Computed values

RPBE//rev-vdW-DF2 predicts that CH<sub>2</sub>CHCHCHO(ads) → CH<sub>2</sub>CHCHCO(ads) + H(ads) on the Ru(0001) surface (remark: not checked against measurements) has a reaction energy (each species adsorbed separately) of -0.30 eV.
r2SCAN+rVV10 gives the reaction Si-Si + HF → Si-F + H-Si of one molecule with one Si-Si bond in Si<sub>40</sub>O<sub>70</sub> model of amorphous SiOₓ with x = 1.75 (single reaction site chosen for low E<sub>TS</sub>, 2.37 Å bond, first shell of attacked Si: 3 O and 1 Si, of leaving Si: 3 O and 1 Si, θ at the leaving atom = 107°, 110° and 112° relative to the bond) (remark: this method missed its lab check on reaction energies; the glass is a bond-switching model) a free energy of reaction (each gas at 1 bar, 25 °C) of -1.12 eV, a free energy of reaction (each gas at 1 bar, 400 °C) of -0.52 eV and a free energy of reaction (each gas at 1 bar, 900 °C) of 0.26 eV.
PBE0-D3(BJ)//ωB97X-D3(BJ) gives the gas-phase dissociative ionization e⁻ + BCl3(OMe2) → BCl3 + Me2O⁺ + 2 e⁻ (remark: not checked against measurements) a thermochemical threshold energy at 0 K of 10.07 eV.
transition-state theory on r2SCAN+rVV10 with PBEsol's prefactor predicts that a single Ir adatom on a 1-ML pseudomorphic Ir film on Rh(111) (remark: not checked against measurements; the program warned about an electronic state; the slab's magnetism may be an artefact; the added element's arrangement is assumed) has a rate per path of hopping in the easiest direction (25 °C) of 9e+06 s⁻¹, a rate per path of hopping in the easiest direction (100 °C) of 1.1e+08 s⁻¹, a rate per path of hopping in the easiest direction (250 °C) of 1.9e+09 s⁻¹ and a rate per path of hopping in the easiest direction (400 °C) of 9.5e+09 s⁻¹.